Relaxed structures from a DFT study of the aqueous equilibrium [Y(C4H4O6)(H2O)5]⁺ ⇌ [Y(C4H3O6)(H2O)5] + H⁺; ligand, in any protonation state: L-tartrate

They can include metastable forms and fragments. Learned potentials proposed many of the starting structures.

A dissolved species (4 C, 19 H, 14 O and 1 Y atoms, singlet), relaxed in B3LYP-D4 in a continuum of water:
38
pbc="F F F"
Y -0.428 -0.276 -1.278
O 0.982 0.68 0.298
C 0.955 1.633 1.135
O 0.419 2.747 0.93
C 1.603 1.332 2.5
O 2.838 0.656 2.353
C 0.636 0.495 3.383
O -0.502 1.256 3.723
C 0.252 -0.822 2.681
O -0.979 -1.017 2.466
O 1.187 -1.596 2.35
H 1.798 2.28 3.02
H 1.202 0.227 4.293
O -0.576 0.172 -3.606
O -1.992 0.601 0.444
O -1.528 -2.059 0.023
O 1.218 -1.998 -0.414
O -0.668 2.168 -1.491
O 1.74 -0.036 -2.503
O -0.448 -2.308 -2.684
O -2.724 -0.401 -2.244
H 2.628 -0.285 2.176
H -1.278 0.719 3.477
H -0.704 1.08 -3.913
H -1.947 1.555 0.606
H -1.757 0.185 1.302
H -1.332 -1.902 0.981
H -1.163 -2.933 -0.179
H 1.228 -1.933 0.57
H 2.104 -1.721 -0.693
H -0.27 2.554 -0.664
H -0.19 2.571 -2.231
H 1.114 0.157 -3.256
H 2.202 0.794 -2.313
H 0.346 -2.855 -2.583
H -0.403 -1.925 -3.578
H -3.298 0.341 -2.001
H -2.266 -0.134 -3.081

A dissolved species (4 C, 13 H, 11 O and 1 Y atoms, singlet), relaxed in B3LYP-D4 in a continuum of water:
29
pbc="F F F"
Y 0.534 -0.658 0.109
O 0.997 1.628 0.338
C 0.003 2.42 0.517
O 0.097 3.659 0.613
C -1.376 1.724 0.577
O -1.242 0.412 1.011
C -2.055 1.763 -0.827
O -2.553 3.053 -1.124
C -1.149 1.27 -1.97
O -0.481 0.198 -1.785
O -1.131 1.942 -3.019
H -2.028 2.322 1.241
H -2.889 1.039 -0.761
O 1.112 -2.084 -1.8
O 1.576 -2.727 0.967
O 2.919 -0.267 -0.092
O 0.592 -0.54 2.59
O -1.261 -2.279 0.19
H -0.202 0.038 2.458
H 0.56 -1.917 -2.581
H -2.023 -1.938 0.686
H 3.237 0.578 0.264
H 1.809 -2.672 1.907
H -2.287 3.231 -2.047
H 3.557 -0.94 0.194
H 1.131 -3.048 -1.692
H 2.372 -3.058 0.522
H 1.277 0.025 2.98
H -1.094 -3.172 0.531

A dissolved species (4 C, 11 H, 10 O and 1 Y atoms, singlet), relaxed in B3LYP-D4 in a continuum of water:
26
pbc="F F F"
Y -0.903 0.054 -0.327
O 2.909 2.056 0.147
C 1.924 1.328 -0.073
O 0.701 1.686 0.1
C 2.106 -0.129 -0.56
O 0.974 -0.562 -1.24
C 2.399 -1.067 0.652
O 3.713 -0.887 1.141
C 1.381 -0.935 1.801
O 0.141 -0.895 1.501
O 1.83 -0.892 2.963
H 3.014 -0.162 -1.192
H 2.28 -2.093 0.254
O -1.567 1.765 -1.889
O -1.735 -1.241 -2.18
O -1.984 1.501 1.291
O -2.759 -1.264 0.519
H 3.628 -0.855 2.114
H -1.457 2.694 -1.631
H -2.435 1.712 -2.321
H -2.681 -1.215 -2.398
H -1.267 -1.153 -3.026
H -1.559 2.355 1.469
H -2.932 1.692 1.203
H -2.867 -1.315 1.483
H -2.852 -2.176 0.199

A dissolved species (4 C, 15 H, 12 O and 1 Y atoms, singlet), relaxed in B3LYP-D4 in a continuum of water:
32
pbc="F F F"
Y 0.069 0.314 -0.654
O 1.305 -1.469 0.373
C 0.684 -2.186 1.233
O 1.2 -3.117 1.884
C -0.794 -1.795 1.451
O -1.299 -1.158 0.329
C -0.924 -0.869 2.699
O -0.788 -1.597 3.905
C 0.049 0.325 2.69
O 0.193 0.971 1.602
O 0.629 0.599 3.761
H -1.355 -2.716 1.702
H -1.94 -0.437 2.63
O -2.03 1.605 -0.49
O 2.475 0.845 -0.605
O -1.749 -0.732 -2.169
O 1.085 -1.223 -2.342
O 0.419 2.827 -0.366
O 0.219 1.467 -2.832
H -0.206 -1.054 4.472
H -1.916 2.53 -0.76
H -2.757 1.261 -1.032
H 2.833 1.379 -1.332
H 3.024 0.045 -0.573
H -1.298 -1.308 -2.806
H -1.911 -1.3 -1.38
H 1.705 -0.823 -2.973
H 1.621 -1.823 -1.796
H 0.563 2.88 0.595
H 1.222 3.197 -0.764
H -0.158 2.361 -2.864
H -0.169 1 -3.588

A dissolved species with 12 outer waters (4 C, 37 H, 23 O and 1 Y atoms, singlet), relaxed in B3LYP-D4 in a continuum of water:
65
pbc="F F F"
Y 0.072 -0.034 0.003
O 0.467 2.297 0.14
C -0.521 3.109 0.139
O -0.405 4.35 0.213
C -1.902 2.447 -0.003
O -1.856 1.139 0.472
C -2.347 2.463 -1.495
O -2.725 3.759 -1.908
C -1.272 1.897 -2.43
O -0.76 0.76 -2.123
O -0.96 2.56 -3.432
H -2.638 3.063 0.545
H -3.212 1.778 -1.553
O 0.502 -1.786 -1.701
O 1.437 -1.939 0.914
O 2.254 0.439 -0.771
O 0.453 0.35 2.413
O -1.457 -1.582 0.937
H -0.399 0.687 2.8
H 0.539 -1.445 -2.627
H -2.401 -1.443 0.684
H 2.742 1.305 -0.783
H 1.647 -1.988 1.871
H -2.236 3.929 -2.735
H 2.88 -0.279 -0.98
H -0.143 -2.533 -1.719
H 2.26 -2.112 0.411
H 1.111 1.082 2.509
H -1.256 -2.542 0.89
O 2.207 5.044 -0.219
H 2.547 5.448 0.594
H 1.263 4.811 -0.014
O 3.185 -2.169 -1.196
H 2.283 -2.265 -1.578
H 3.728 -2.874 -1.577
O -3.839 -0.59 0.042
H -3.641 -0.879 -0.877
H -3.211 0.175 0.175
O 0.516 -0.533 -4.13
H 0.079 0.121 -3.53
H 1.383 -0.151 -4.335
O -2.016 1.212 3.069
H -2.066 1.17 2.059
H -2.57 0.483 3.386
O -0.336 -4.115 0.867
H 0.43 -3.503 0.794
H -0.43 -4.257 1.84
O 3.623 2.755 -0.769
H 4.07 2.929 -1.61
H 3.1 3.576 -0.578
O -2.757 -1.355 -2.444
H -2.329 -2.197 -2.187
H -2.051 -0.684 -2.359
O -0.455 -4.068 3.616
H 0.168 -3.312 3.722
H -0.051 -4.799 4.108
O 2.159 2.484 2.266
H 3.071 2.254 2.035
H 1.696 2.581 1.4
O 1.289 -1.903 3.659
H 0.958 -1.009 3.392
H 1.966 -1.753 4.335
O -1.405 -3.763 -1.648
H -1.272 -4.519 -2.239
H -1.166 -4.077 -0.747

A dissolved species with 12 outer waters (4 C, 39 H, 24 O and 1 Y atoms, singlet), relaxed in B3LYP-D4 in a continuum of water:
68
pbc="F F F"
Y -0.558 -0.122 -0.851
O 0.596 -1.788 0.379
C 0.014 -2.338 1.364
O 0.529 -3.242 2.07
C -1.377 -1.777 1.704
O -1.963 -1.255 0.552
C -1.223 -0.672 2.799
O -0.966 -1.235 4.067
C -0.126 0.326 2.418
O -0.223 0.903 1.288
O 0.818 0.495 3.221
H -1.989 -2.577 2.156
H -2.183 -0.129 2.814
O -2.112 1.75 -0.671
O 1.633 0.884 -0.869
O -2.356 -0.93 -2.266
O 0.591 -1.685 -2.418
O 1.103 3.63 -1.336
O -0.288 1.01 -3.005
H -0.11 -0.867 4.358
H -2.223 2.296 -1.473
H -2.989 1.374 -0.398
H 2.242 0.384 -1.46
H 2.093 0.907 0.012
H -2.083 -1.122 -3.188
H -2.812 -1.737 -1.927
H 1.57 -1.524 -2.384
H 0.475 -2.59 -2.086
H 0.905 3.75 -0.378
H 1.352 2.681 -1.368
H -0.696 1.906 -3.067
H -0.577 0.503 -3.788
O 4.185 -1.331 0.335
H 3.814 -2.123 0.795
H 3.807 -0.554 0.801
O -0.939 -1.159 -4.634
H -0.235 -1.555 -4.074
H -0.904 -1.603 -5.494
O 0.537 3.545 1.377
H 0.374 2.571 1.353
H -0.371 3.921 1.386
O 3.196 -3.574 1.621
H 2.217 -3.482 1.755
H 3.3 -4.358 1.061
O -2.172 4.009 1.085
H -2.435 4.748 0.516
H -2.171 3.226 0.493
O 3.275 3.687 1.688
H 3.645 4.073 0.88
H 2.301 3.798 1.597
O 2.977 0.934 1.501
H 2.273 0.803 2.178
H 3.218 1.888 1.571
O -3.336 -3.018 -0.807
H -2.843 -2.4 -0.183
H -4.268 -2.954 -0.552
O -4.077 0.355 0.51
H -3.337 -0.313 0.62
H -4.739 -0.089 -0.039
O -1.268 3.52 -2.645
H -0.408 3.709 -2.18
H -1.352 4.175 -3.353
O 3.179 -0.994 -2.122
H 3.62 -1.195 -1.247
H 3.88 -0.931 -2.788
O -0.869 -4.727 3.9
H -0.747 -5.637 3.591
H -0.392 -4.172 3.235
